Calculated properties

Formula & Method & Remark & Ru-C bond length in the transition state (breaking bond) [Å] & Transition-state imaginary-mode wavenumber with immobile slab atoms, sign dropped [cm-1] & Transition-state net Bader charge of the adsorbate [e] & ZPE difference between transition state and initial state [eV] \\
\hline
reaction Ru(C2H4)Cp(CO)2* → RuCp(CO)2* + C2H4* on Ru(0001) & rev-vdW-DF2 & the barrier may be far too high, as the path may not begin at the reactant's lowest pose & 2.54 & 123 & -1.07 & 0.00 \\